Calculated properties

Within SevenNet-0 (machine-learned potential), Nb2Mo2CN2 [Imm2] is found to have an E_f of -0.56 eV per atom.
Hg2CdTe3 [P-3m1] was studied in PBEsol, where its E_f equals -0.14 eV per atom.
Within r2SCAN, Ta4MoTe10 [R3m] (remark: doubtful: it includes the strain energy of another functional's geometry) is found to have an E_f of -0.37 eV per atom.
Within HSE06, CrNi2S4 [P-1] (remark: not the ground state; doubtful: it includes the strain energy of another functional's geometry) is found to have an E_f of -0.57 eV per atom.